compound  space group  system  functional  remark  result
Ag3Au5Sn  #44  -  hybrid DFT (HSE06)  -  volume per atom 18.2 Å³/atom
HfPd3  #221  neutral Pd monovacancy, 32-atom simulation cell, Hf-rich chemical potentials  PET-MAD-S 1.6 (machine-learned potential)  -  formation energy E_f 1.21 eV
AlGa5P2Sb4  #1  -  SOGGA11  -  calculated largest Eg near the Fermi energy 0.553 eV; calculated energy gap between occupied and unoccupied states 0.553 eV
FeSeTe  #10  -  DFT (PBEsol)  -  lattice parameter a 5.004 angstrom; b 3.696 angstrom; cell parameter along the c axis 5.948 angstrom
(110)-oriented GaNiV surface  #107  film thickness 3.8 Å  DFT (PBEsol)  -  average DOS within approximately ±0.2 eV of the Fermi level 1.159 states/eV per atom
NbPd  -  thin film exposing the (100) face, around 9 Å in thickness, indices relative to the ordered structure's axes, outermost Nb exchanged for Hf  hybrid DFT (HSE06)  -  calculated electronic band gap 0.00 eV
NiP2  #58  Co substituting for Ni, substituted fraction x = 1/8  DFT (r2SCAN)  -  average DOS within approximately ±0.4 eV of the Fermi level 0.176 states/eV per atom
HfWTi2O8  C2/m  neutral Li interstitial, 36-atom cell  DFT (r2SCAN)  doubtful  average DOS within approximately ±0.4 eV of the Fermi level 0.293 states/eV per atom; spin polarisation of the electronic states near the Fermi level 74.75 %; net spin magnetisation per cell 6.999 μ_B
In5N2P3  #8  neutral P monovacancy (site 3 of 3), 30-atom cell, μi = μi(pure element)  DFT-LDA  doubtful: it includes the strain energy of another functional's geometry  formation energy E_f 2.02 eV
Al4PAsBiSb  Pm  -  PBEsol0  -  calculated electronic band gap 1.32 eV
SrGaN  P4/nmm  -  WC  -  average DOS within approximately ±0.2 eV of the Fermi level 0.172 states/eV per atom
(010)-oriented S2Y surface  #12  film thickness 4.3 Å  DFT-LDA  -  VBM depth below vacuum 5.54 eV